Computed values

crystal, space group, system, functional, remark, result
a free-standing (101) film of 6 cation layers cut from anatase (I41/amd) TiO2, -, "2×1 cell, bare, doped with 2 In for Ti and 1 O vacancy per 39 Å² cell, dopants in the middle layers", PBEsol on r2SCAN+rVV10 geometries, not checked against measurements, solution energy (taking up bixbyite In2O3 and giving off rutile TiO2) 1.380 eV per In; magnitude of the change on doping in the vacuum-level step 0.02 eV
In2O3 with an amorphous structure, -, "O atom (bonded to 3 In at 2.04 to 2.16 Å), quenched structure 5, no defects", r2SCAN, such values missed their lab check; a learned potential made the glass, quadrupole coupling C_Q of ¹⁷O 1.85 MHz; field-gradient asymmetry η 0.25
aqueous [Pt(C2H4NO2)(OH)3(H2O)], -, "octahedral, singlet, ligand bound by 1 amine N and 1 carboxyl O; ligand, in any protonation state: glycinate", ωB97M-V/SMD//B3LYP-D4 with no outer waters, -, Wiberg bond order from Pt to the ligand's carboxyl O 0.35; Wiberg bond order from Pt to the ligand's amine N 0.40; lowest Wiberg bond order from Pt to hydroxide 0.50; highest Wiberg bond order from Pt to hydroxide 0.61; Wiberg bond order from Pt to water 0.27
In-Ga-O in the amorphous phase (In:Ga at. ratio 1:5), -, "O atom (bonded to 3 Ga; 3.23 Å from the defect) at an O vacancy (charge +2; the missing O was bonded to 1 In and 2 Ga; nearest metals Ga at 2.1 Å, In at 2.3 Å, Ga at 3.1 Å, Ga at 3.5 Å and In at 3.6 Å)", r2SCAN, such values missed their lab check; a learned potential made the glass, quadrupole coupling C_Q of ¹⁷O 5.09 MHz; field-gradient asymmetry η 0.35
aqueous-phase [Fe(C2H3O2)2(H2O)4], -, "octahedral, quintet, ligand bound by 2 carboxyl O; ligand, in any protonation state: acetate", B3LYP-D4/C-PCM with no outer waters, -, O-H bond length of the most positive H 0.971 Å; zero-point energy 519.7 kJ/mol; coordination number of Fe 6
bare In0.5Ga0.5As(110), -, "Cl atom (bonded to Hf; one of 2 alike) of intact adsorbed HfCl4, coverage 0.69 per nm²", r2SCAN on r2SCAN+rVV10 geometries, the alloy is an ordered stand-in, "Bader charge of Cl (ground state) -0.63 e; Bader charge of Cl (with the core hole, counting its charge) 0.04 e; adsorbate's gain of Bader electrons with the core hole (which overstates the charge transfer) 0.26"
Ga-Zn-O in the amorphous phase (Ga:Zn at. ratio 1:5), -, "Zn atom (bonded to 5 O; to 4 O without the defect; 3.71 Å from the defect) at interstitial H (charge -1; as a hydroxyl; nearest metals Zn at 2.5 Å, Zn at 2.5 Å, Zn at 2.8 Å, Zn at 2.9 Å and Ga at 3.0 Å)", LAK on r2SCAN geometries, "such values missed their lab check; a learned potential made the glass; metals trap two of the electrons, and in HSE06 such forms are almost never as stable as charge +1; includes a lasting rearrangement of the glass", quadrupole coupling C_Q of ⁶⁷Zn 20.4 MHz
"Mg-Si codoped zincblende Al0.67Sc0.33N with 4.17% and 4.17% of the cations replaced, respectively", -, "relaxed lattice parameters and positions (zero stress), one Al28Sc16Si2Mg2N48 SQS, no configurational averaging", PBEsol, not checked against measurements, lattice constant a 4.536 Å
TiC, Fm-3m, "Cl interstitial (Cl_i), minimum-energy position, for HCl decomposing to dissolved Cl and free H2", PBEsol on rescaled r2SCAN geometries, "not checked against measurements; the lowest interstitial has a host atom off its site, which may take a high barrier to reach", solution energy (without zero-point energy) 4.26 eV; solution energy (with zero-point energy from r2SCAN) 4.28 eV
SiH3N(CH3)2(ads) on NbSi2(10-12) with Si termination and a precoverage of 13.7 Si/nm², -, 1.53 nm² surface supercell, RPBE//rev-vdW-DF2, the same calculation in rev-vdW-DF2 missed its lab check on clean surfaces; the surface itself rearranges; the layer has a lower arrangement that the search missed, adsorption energy (negative if bound) 0.04 eV
Mn(C2H3O2)(H2O)4+ + C2H3O2- = Mn(C2H3O2)2(H2O)3 + H2O (aqueous), -, "ligand, in any protonation state: acetate", PBE0-D3(BJ)/SMD//B3LYP-D4 with 12 explicit outer waters, the same calculation in ωB97M-V/SMD missed its lab check; the method's mean absolute error on like measurements is 3.3 log units; a structure keeps a stray imaginary mode, log10 of the binding constant at 25 °C 3.2
ferroelectric LiTaO3, -, Li-site Si (Si_Li), DD-RSH-CAM, -, transition level below conduction band (+3/+2) 0.72 eV; transition level below conduction band (+2/+1) 0.20 eV
wurtzite ZnO, P63mc, "In-N pair (In_Zn–N_O), charge +1, spin 1/2, about C1 symmetry, nucleus: O with 4 Zn at 1.97 to 1.99 Å, 3.14 Å from the atom with the most spin", PBEsol on HSE06 geometries, -, isotropic ¹⁷O hyperfine coupling a -5.35 MHz; axial ¹⁷O hyperfine coupling b (A∥ = a + 2b) -6.90 MHz; quadrupole coupling eQVzz/h of ¹⁷O 0.33 MHz; net spin on the atom (in its Voronoi cell) 0.042 electrons
amorphous In-Ga-Zn oxide (In:Ga:Zn = 4:1:1), -, "O atom (bonded to 1 In, 1 Ga and 1 Zn; 3.36 Å from the defect) at an O vacancy (charge 0; the missing O was bonded to 3 In and 1 Zn; nearest metals In at 1.9 Å, In at 2.2 Å, Zn at 2.5 Å, In at 2.6 Å and Ga at 3.2 Å)", HSE06 on r2SCAN geometries, such values missed their lab check; a learned potential made the glass, quadrupole coupling C_Q of ¹⁷O 4.76 MHz
solution reaction H2O2 + Si(OH)3(OAs(OH)2) → Si(OH)3(OOH) + As(OH)3 (solvent: water), -, "solutes in molecular (undissociated) form, 1 M in pure water, implicit solvation only", DLPNO-CCSD(T)/CBS//B3LYP-D4 plus ωB97M-V/SMD solvation, checked against only a few measurements, Gibbs energy of reaction at 25 °C 15.4 kJ/mol
"SiO2 on strained Si0.75Ge0.25(001), lattice-matched in-plane to Si", -, "Si dangling bond (backed by two Si and one Ge, a model of the Pb1 centre) near the interface, 1.0 Å into the Si0.75Ge0.25 from interface 1, total charge 0, reaction: Si-H + NH3 → Si-NH2 + H2", HSE06 + transition-state theory with a kT/h prefactor, one path at one site in one model; the bonds that change differ from those named; an end point may not be fully relaxed; not checked against measurements, log10 of the zero-point-corrected reverse rate per second (at 125 °C) -10.2; log10 of the zero-point-corrected reverse rate per second (at 400 °C) -0.5
single C adatom on the Ag(100) surface, -, -, r2SCAN+rVV10, -, distance to the nearest Ag atom (at its lowest site) 2.14 Å; height above the clean surface's outermost atom (at its lowest site) 0.26 Å; Bader charge (at its lowest site) -0.71 e; magnitude of its Hirshfeld spin moment (at its lowest site) 0.00 μB
wurtzite AlN, P63mc, "Hf on Al's site next to Y on Al's site, charge -1, spin 1, about Cs symmetry, nucleus: Hf with 5 N at 2.08 to 2.85 Å, part of the defect and with the most spin", PBEsol on HSE06 geometries, "hardly checked against measurements for such a metal; the orbital term is left out, and may be large; the isotropic part lacks core polarization", isotropic ¹⁷⁷Hf hyperfine coupling a 59.5 MHz; axial ¹⁷⁷Hf hyperfine coupling b (A∥ = a + 2b) -7.39 MHz
PtSe2-supported PtSSe layer (S-Pt-Se upward) in AbC AcB registry, -, "sites labeled bottom to top, uppercase for anions and lowercase for cations, strained to the same lattice parameter", r2SCAN+rVV10, not checked against measurements, calculated band gap 0.79 eV
diamond cubic Si, Fd-3m, "As on Si's site next to Se on Si's site, in its lowest form at each charge", HSE06, -, transition level above the valence band top at a hydrostatic volume change of -1.5% (+1/0) 0.976 eV; transition level above the valence band top at a hydrostatic volume change of +1.5% (+1/0) 0.996 eV; transition level above the valence band top at -2% biaxial strain in the (001) plane in the most favourable orientation (+1/0) 0.832 eV; transition level above the valence band top at +2% biaxial strain in the (001) plane in the most favourable orientation (+1/0) 0.785 eV; transition level above the valence band top at -1% strain under uniaxial stress along [110] in the most favourable orientation (+1/0) 0.912 eV; transition level above the valence band top at +1% strain under uniaxial stress along [110] in the most favourable orientation (+1/0) 0.963 eV
reaction of TaBr5 with CH3SH to form Ta(CH3S)Br4 and HBr in the gas phase, -, -, transition-state theory with Eckart tunneling on PBE0-D3(BJ)//ωB97X-D3(BJ), the same calculation in ωB97M-V missed its lab check on rates, "log10 of the rate constant in cm³ molecule⁻¹ s⁻¹ (100 °C, high-pressure limit) -16.0; log10 of the rate constant in cm³ molecule⁻¹ s⁻¹ (200 °C, high-pressure limit) -15.7; log10 of the rate constant in cm³ molecule⁻¹ s⁻¹ (300 °C, high-pressure limit) -15.4; log10 of the rate constant in cm³ molecule⁻¹ s⁻¹ (400 °C, high-pressure limit) -15.2"
Zr, P63/mmc, Sb at a substitutional site (Sb_Zr), r2SCAN, not checked against measurements, solution energy (against bulk Sb) -1.54 eV
β-Si3N4, -, "Si-site Nb (Nb_Si), charge -1, spin 1, about Cs symmetry, nucleus: Si with 4 N at 1.67 to 1.73 Å, 3.18 Å from the atom with the most spin", DD-PBE0 on HSE06 geometries, -, net spin on the atom (in its Voronoi cell) 0.010 electrons
reactant complex (RC) for the ligand-exchange reaction MoH(O)2Cl + AlH3 → MoH2(O)2 + AlH2Cl in the gas phase, -, singlet spin state, r2SCAN-D4//ωB97X-D3(BJ), not checked against measurements, enthalpy at 298 K relative to the separated reactants -106.6 kJ/mol
reaction Ni(tmeda)Cl2(g) + 1/5 (CH3)3CNH2(g) → Ni(s) + 4/5 tmeda(g) + 7/10 C2H4(g) + 3/5 HCN(g) + 2 HCl(g), -, tmeda: tetramethylethylenediamine, RPBE//rev-vdW-DF2, "this method missed its lab check, putting depositions too far uphill", electronic reaction energy 1.84 eV; reaction free energy with each gas at 1 bar (200 °C) -0.80 eV; reaction free energy with each gas at 1 bar (300 °C) -1.26 eV; reaction free energy with each gas at 1 bar (400 °C) -1.73 eV
bare α-Al2O3 (1-102) substrate, -, "O atom (in C2H3O2; bonded to C, and to Al of the surface; accepting an H bond from O; one of 2 alike) of reacted acetic acid (split into C2H3O2 (on Al) and H (on O)), at a coverage of 0.82/nm²", HSE06 ΔSCF on r2SCAN+rVV10 geometries, not checked against measurements; other products may be lower, core-level O 1s binding-energy shift (relative to O bonded to C in gaseous AcOH) -0.49 eV
clean (110) surface of molybdenum, -, "band of the up-and-down vibration of H bonded to three Mo (mixed with the in-plane vibration of H bonded to three Mo; one mode per cell) at the reacting site after the step NH3 → NH2* + H* (NH3 dissociates at a bond to H), 1.1 nm² supercell", r2SCAN+rVV10, not checked against measurements; the product may have lower forms, "infrared intensity (per cell, field normal to the surface) 0.5 km/mol"
short-circuited metal-ferroelectric-metal capacitor with (001)-oriented Pca21 Hf0.5Zr0.5O2 and RuAl(110) electrodes, -, "8 cation planes thick, ordered alloy, CsCl-type RuAl strained to fit the film, abrupt single-domain model, polarization counted from cubic fluorite, with 1/2 O removed and 1/2 F added for each outermost cation at its top interface, polarized toward the top interface", r2SCAN+rVV10, not checked against measurements; includes any change in the interface's reconstruction, "energy change from the stoichiometric interface (relative to O2 and F2 at 0 K, uncorrected) -0.26 eV per O replaced"
unsupported (011) nanosheet comprising 8 cationic layers of orthorhombic Pca21-ZrO2, -, "P ∥ c, 3 H2O(ads) per face and 1 H⁺ transferred (+ face → − face) per 38 Å² cell", r2SCAN+rVV10, not checked against measurements, "surface energy (mean of both faces, relative to the crystal and free H2O at 0 K) -0.12 J/m²; energy relative to the bulk monoclinic (P21/c) phase and free H2O at 0 K 0.2 meV per cation"
"Pca2₁ HfO2 with 12.5% Y on cation sites, compensated by vacancies on 3.12% of O sites", -, "(111)-oriented film at +2% epitaxial strain, biaxial, one Hf28Y4O62 special quasirandom structure, uniform switching through the t-phase", HSE06 on r2SCAN+rVV10 geometries, not checked against measurements, switching barrier 33.1 meV per formula unit
h-BN, P63/mmc, "Be on B's site next to N on B's site, at the measured lattice, charge 0, spin 1/2, about Cs symmetry, nucleus: N with 3 N at 1.34 to 1.40 Å, part of the defect and with the most spin", DD-PBE0 on HSE06 geometries, -, isotropic ¹⁴N hyperfine coupling a 37.2 MHz; axial ¹⁴N hyperfine coupling b (A∥ = a + 2b) 31.7 MHz; quadrupole coupling eQVzz/h of ¹⁴N -5.75 MHz; net spin on the atom (in its Voronoi cell) 0.456 electrons
Ge-I, -, "C-Ga pair (C_Ge–Ga_Ge), at the measured lattice, charge -1, C3v symmetry, atom: the defect's C, with 3 Ge and 1 Ga as neighbours", r2SCAN, -, "single-atom (Einstein) wavenumber (stiffest axis, with all other atoms held) 507 cm-1; single-atom (Einstein) wavenumber (middle axis, with all other atoms held) 507 cm-1; single-atom (Einstein) wavenumber (softest axis, with all other atoms held) 507 cm-1"